First-principles data

transition-state theory on r2SCAN+rVV10 run on densified a-SiO2, one CO molecule, diffusion bottleneck of a single cell, in an Si8O8 ring, centered 1.67 Å from the closest atom of the guest-free glass, closest contact d(C–O) = 2.42 Å (remark: not checked against measurements; the glass is a bond-switching model; uncertain by an order of magnitude or more; a real film may be far more permeable) finished: log10(P in mol/m/s/Pa) for the given cell, dilute-gas regime, 25 °C = -44.2, log10(P in mol/m/s/Pa) for the given cell, dilute-gas regime, 200 °C = -33.7, log10(P in mol/m/s/Pa) for the given cell, dilute-gas regime, 400 °C = -28.4, log10(P in mol/m/s/Pa) for the given cell, dilute-gas regime, 900 °C = -22.8